DFT results

At the DFT-r2SCAN level, an O vacancy with added Cl near the interface of orthorhombic Hf0.5Zr0.5O2(100) on amorphous SiO2 (in orthorhombic Hf0.5Zr0.5O2, 0.7 Å from interface 1) (remark: one site in one model; shallow levels aren't counted) shows a preferred charge state with EF at the top of the valence band of orthorhombic Hf0.5Zr0.5O2 of 1 e and a stable charge q for EF at the CBM of orthorhombic Hf0.5Zr0.5O2 of 0.00 e.